Formula; Space group; Functional; Result
Zr2SnS5Se; P3m1; HSE06+D3(BJ); atomic volume 21.8 A^3/atom
monoclinic ordered Ga0.25Al0.75P0.5Sb0.5; Cm, monoclinic; HSEsol+SOC; computed bandgap energy 1.12 eV